SCAN run on NiAl3 [I4/mmm] finished: density of states within about 0.2 eV of the Fermi energy = 0.485 states/eV per atom, average band velocity magnitude at EF = 7.007 10⁵ m/s
DFT-PBE run on Ta2Nb2Mo2C3 [C2/m] finished: density of states within about 0.2 eV of the Fermi energy = 0.372 states/eV per atom
optB88-vdW run on CuAu-type NaBi finished: density of states within about 0.2 eV of the Fermi energy = 0.413 states/eV per atom, shear modulus (VRH average) = 14.94 GPa, E_VRH = 38.33 GPa, C11 = 70.37 GPa, C12 = 10.37 GPa, C13 = 15.11 GPa
PBE+D3 run on Ga3PAsSb [P3m1] finished: density of states within about 0.2 eV of the Fermi energy = 0.033 states/eV per atom
DFT-PBE run on Heusler TiNi2Al finished: density of states within about 0.2 eV of the Fermi energy = 0.875 states/eV per atom, average band velocity magnitude at EF = 3.025 10⁵ m/s
DFT-PBE run on Ni3PdGe4 [Pm] finished: density of states within about 0.2 eV of the Fermi energy = 0.318 states/eV per atom
DFT-PBE run on TiPtS2Te2, 2D sheet finished: density of states within about 0.2 eV of the Fermi energy = 0.360 states/eV per atom
DFT-PBEsol run on CrNbCSi [R3m], -1% biaxial strain in the (0001) plane finished: density of states within about 0.2 eV of the Fermi energy = 0.929 states/eV per atom, average band velocity magnitude at EF = 2.639 10⁵ m/s, spin polarization near EF = -8.86 %, maximum spin magnetic moment on a single atom = 0.225 μ_B, strain energy Es = 2.482 meV atom⁻¹, average in-plane normal stress (+ tensile, − compressive) = -3.018 GPa
DFT (LDA) run on Au3Zn [R-3m] finished: density of states within about 0.2 eV of the Fermi energy = 0.286 states/eV per atom, average band velocity magnitude at EF = 10.36 10⁵ m/s
DFT (LDA) run on BaSrTi2S6 [P-6m2] (remark: doubtful) finished: density of states within about 0.2 eV of the Fermi energy = 0.245 states/eV per atom
revPBE run on CoNiSi2 [P2_1], -2% uniaxial strain along [100] finished: density of states within about 0.2 eV of the Fermi energy = 0.399 states/eV per atom
WC run on Heusler ZnCo2Ge finished: density of states within about 0.2 eV of the Fermi energy = 0.661 states/eV per atom, average band velocity magnitude at EF = 2.567 10⁵ m/s, maximum spin magnetic moment on a single atom = 0.000 μ_B
DFT (LDA) run on SrNi2Ge2 [I4/mmm], +3% uniaxial strain along [001], other dimensions held finished: density of states within about 0.2 eV of the Fermi energy = 0.641 states/eV per atom, strain energy Es = 5.118 meV atom⁻¹, longitudinal stress in uniaxial tension (+) or compression (−) = 3.081 GPa
DFT-PBE run on Ni2Cu3Al3 [P4mm], at 5 GPa finished: density of states within about 0.2 eV of the Fermi energy = 0.387 states/eV per atom
DFT-PBE run on CrB-type YSi, +2.4% biaxial strain in the (100) plane finished: density of states within about 0.2 eV of the Fermi energy = 0.588 states/eV per atom, average band velocity magnitude at EF = 4.048 10⁵ m/s, strain energy Es = 13.33 meV atom⁻¹, average in-plane normal stress (+ tensile, − compressive) = 3.878 GPa
DFT-PBEsol run on RuCo3GeSi3 [R3] finished: density of states within about 0.2 eV of the Fermi energy = 0.608 states/eV per atom, spin polarization near EF = -40.89 %, maximum spin magnetic moment on a single atom = 0.261 μ_B
DFT-PBE run on BaFe2S4 [I4/m], -1.5% uniaxial strain along [001] (remark: doubtful: the average over energy may be far from the value at the Fermi level itself, and can even change the other way) finished: density of states within about 0.2 eV of the Fermi energy = 0.621 states/eV per atom
PW91 run on Ru2IrAg [C2/m] finished: density of states within about 0.2 eV of the Fermi energy = 1.431 states/eV per atom, average band velocity magnitude at EF = 2.779 10⁵ m/s
DFT-PBE run on SnGe9 [R3m] (remark: doubtful) finished: density of states within about 0.2 eV of the Fermi energy = 0.038 states/eV per atom
DFT-PBE run on HfSnSe2Te2, 2D sheet, +4.8% biaxial strain in its plane (remark: doubtful) finished: density of states within about 0.2 eV of the Fermi energy = 0.331 states/eV per atom
DFT-PBE run on NiCoB [Fmmm] finished: density of states within about 0.2 eV of the Fermi energy = 0.856 states/eV per atom, spin polarization near EF = -25.97 %, maximum spin magnetic moment on a single atom = 0.747 μ_B
vdW-DF run on Li3Al2Bi2 [C2/m] finished: density of states within about 0.2 eV of the Fermi energy = 0.262 states/eV per atom
AM05 run on AuCuZn2Si2 [F222] finished: density of states within about 0.2 eV of the Fermi energy = 0.317 states/eV per atom
WC run on PbHgAsBr [R3m], on the lattice of CdHgAsBr finished: density of states within about 0.2 eV of the Fermi energy = 0.317 states/eV per atom, average band velocity magnitude at EF = 3.113 10⁵ m/s